r²SCAN run on RhPtCu2 (11-20) surface [R3m], 4.0 Å thick film finished: D(E) averaged from about 0.2 eV below to about 0.2 eV above EF = 1.259 states/eV per atom
v2-sregTM run on AlB2-type TaB2 (10-11) surface [P6/mmm], 8.3 Å thick film finished: D(E) averaged from about 0.2 eV below to about 0.2 eV above EF = 0.220 states/eV per atom
GGA-PBEsol run on BaLa2Zn3 [P4/mmm] finished: D(E) averaged from about 0.2 eV below to about 0.2 eV above EF = 0.863 states/eV per atom
HSE run on IrAg2CuAl4 [P3m1], (11-20) surface, 10.5 Å film (remark: doubtful: the cells may differ in a second way, such as a distortion that only some of them made, so their differences needn't come from the stated change) finished: D(E) averaged from about 0.2 eV below to about 0.2 eV above EF = 0.282 states/eV per atom